tetragonal Ta₃Mo₂Au in P4/mmm, Mössbauer signal from 197Au nuclei by DFT (r2SCAN) => Au Mössbauer ΔEQ -1.65 mm/s, principal EFG component Vzz at the Au site -15.6 ×10²¹ V/m², ηQ(Au) 0.00
hexagonal HoIr₃B₂ in P6/mmm, Mössbauer signal from 193Ir nuclei by DFT (r2SCAN) => Ir Mössbauer ΔEQ 2.67 mm/s, principal EFG component Vzz at the Ir site 16.7 ×10²¹ V/m², ηQ(Ir) 0.48
Pd2CuAgAu4 in P4/mmm, 197Au Mössbauer spectrum by DFT (r2SCAN) => Au Mössbauer ΔEQ -0.24 mm/s, principal EFG component Vzz at the Au site -2.21 ×10²¹ V/m²
monoclinic RuIrSi₂ in Cm, Mössbauer signal from 193Ir nuclei by DFT (r2SCAN) => Ir Mössbauer ΔEQ 3.17 mm/s, principal EFG component Vzz at the Ir site 18.0 ×10²¹ V/m², ηQ(Ir) 0.97